| Crystal | Space group | System | Method | Remark | Result |
|---|---|---|---|---|---|
| Cu3 Ni2 Ru1 | Pm | - | optPBE-vdW | - | DOS near EF (about ±0.2 eV) 1.029 states/eV per atom |
| ordered Ta0.5Nb0.5Pd3 | P-6m2 | (11-20) biaxial strain, ε = -1% | WC | - | DOS near EF (about ±0.2 eV) 0.537 states/eV per atom |
| Al5 Co2 Ir2 Pt1 | C2/m | - | LDA | - | DOS near EF (about ±0.2 eV) 0.324 states/eV per atom |
| D022 NbAl3 | I4/mmm | - | revTPSS | - | DOS near EF (about ±0.2 eV) 0.162 states/eV per atom; avg. Fermi velocity vF 2.914 10⁵ m/s |
| Ag2 Cu3 In1 | C2 | - | GGA-PBEsol | - | DOS near EF (about ±0.2 eV) 0.283 states/eV per atom |
| Fe1 Hf2 N1 | P6_3/mmc | - | GGA-PBEsol | - | DOS near EF (about ±0.2 eV) 0.425 states/eV per atom; spin polarization ratio near the Fermi energy -2.03 %; VRH shear modulus G 100.3 GPa; Young's modulus E in the Hill approximation 255.6 GPa; C11 339.6 GPa; C12 118.9 GPa |
| Au1 Hf3 N1 | Pm-3m | +2% equibiaxial strain in (110), other strain components zero | HSE | - | DOS near EF (about ±0.2 eV) 0.365 states/eV per atom |
| ordered GaAs0.4Sb0.6 | R3m | +1.5% equibiaxial strain in (0001), other strain components zero | r²SCAN | - | DOS near EF (about ±0.2 eV) 0.028 states/eV per atom; strain energy 4.963 meV/atom; average in-plane stress (tensile positive) 2.043 GPa |
| C4 O1 V4 W1 | R-3m | - | r²SCAN+rVV10 | - | DOS near EF (about ±0.2 eV) 0.635 states/eV per atom |
| Au4 Mg3 Nb1 | P4/mmm | (001) biaxial strain, ε = +1% | MS-PBEl | doubtful: the k-mesh, or the interpolation on it, may be too coarse | DOS near EF (about ±0.2 eV) 0.398 states/eV per atom |
| Cr1 H5 Ti1 | Immm | - | HSE | - | DOS near EF (about ±0.2 eV) 0.149 states/eV per atom; maximum local spin moment 2.704 Bohr magnetons |
| Co2 Mg4 Sr1 Y1 | Amm2 | lattice parameters set to SrYMg4Pt2 values | GGA-PBEsol | - | DOS near EF (about ±0.2 eV) 0.860 states/eV per atom; spin polarization ratio near the Fermi energy -8.36 %; maximum local spin moment 0.610 Bohr magnetons |
| Pr1 Rb1 S2 | R-3m | (0001) biaxial strain, ε = -0.75% | LDA | - | DOS near EF (about ±0.2 eV) 2.832 states/eV per atom; avg. Fermi velocity vF 0.327 10⁵ m/s; spin polarization ratio near the Fermi energy 100 %; maximum local spin moment 1.998 Bohr magnetons |
| C1 In1 Nb1 Ta1 | P-3m1 | - | r²SCAN | - | DOS near EF (about ±0.2 eV) 0.409 states/eV per atom; VRH shear modulus G 106.4 GPa; Young's modulus E in the Hill approximation 265.7 GPa; C11 309.2 GPa; C12 82.55 GPa; C13 126.3 GPa |
| C5 Ta1 Zr4 | I4/m | - | HISS | - | DOS near EF (about ±0.2 eV) 0.130 states/eV per atom |
| Mn | P6_3/mmc | at 5 GPa | GGA-PBEsol | - | DOS near EF (about ±0.2 eV) 1.293 states/eV per atom |
| Ba2 Cu1 Pt1 Zn6 | Fm-3m | - | TASK | doubtful | DOS near EF (about ±0.2 eV) 0.542 states/eV per atom |
| Al3 Rh2 | P-3m1 | - | HSE12s | - | DOS near EF (about ±0.2 eV) 0.471 states/eV per atom |
| Y2OsPt3Si4 | P-4m2 | +2.4% biaxial strain in the (001) plane | HISS+SOC | - | DOS near EF (about ±0.2 eV) 0.225 states/eV per atom |
| A15 V3Au | - | +1.5% equibiaxial strain in (111), other strain components zero | AM05 | - | DOS near EF (about ±0.2 eV) 1.842 states/eV per atom |
| Al4 Co1 Ir1 Rh1 | Amm2 | (001) biaxial strain, ε = +1% | LDA | - | DOS near EF (about ±0.2 eV) 0.446 states/eV per atom |
| Al3 Ti2 W1 | Amm2 | uniaxial strain ε = +1.2% along [001] | SCAN+rVV10 | - | DOS near EF (about ±0.2 eV) 0.642 states/eV per atom |
| La4PtSe3 | Cmmm | - | v2-sregTM | - | DOS near EF (about ±0.2 eV) 0.685 states/eV per atom |
| Co1 Pt1 Si4 Ti2 | Pm | lattice parameters set to CoPtNi2Si4 values | r²SCAN | - | DOS near EF (about ±0.2 eV) 0.550 states/eV per atom |